Calculated properties

DFT (r2SCAN) predicts that Ti2PdNi3Al2 in P-4m2 has a lowest Γ-point phonon frequency excluding acoustic modes (imaginary reported as negative) of 65.45 cm⁻¹. SevenNet-l3i5 (machine-learned potential) gives Sn2GeSi9 in P3m1 (+2.4% strain along [0001], no Poisson relaxation) a strain energy per atom of 4.802 meV per atom and a uniaxial normal stress (compression negative) of 2.724 GPa. r2SCAN+D3(BJ) gives Sr4ZnCdP2As2 in Pm (remark: doubtful) a mean high-frequency relative permittivity of 8.555 and an isotropically averaged refractive index n(λ → ∞) of 2.925. B1WC predicts that Ga2Al2PAs3 in Fmm2 (+1.5% (001) biaxial strain, out-of-plane dimension fixed) has a calculated electronic band gap of 1.91 eV. DFT (r2SCAN) predicts that Ti7Cr in Cmmm has a lowest Γ-point phonon frequency excluding acoustic modes (imaginary reported as negative) of 29.88 cm⁻¹. DFT-LDA predicts that YCu in P63/mmc (using the YPt cell parameters) has a calculated electronic band gap of 0.00 eV. As measured, unstrained YCu (B2 (CsCl type), Pm-3m) has a band gap of 0 eV (a metal, no gap). LC-ωPBE gives CsNO3 (cesium nitrate) in R3m a calculated Eg (direct) of 11.02 eV. hybrid DFT (HSE06) gives SrZnPdGe2 in I-4m2 a formation energy per atom of -0.61 eV/atom.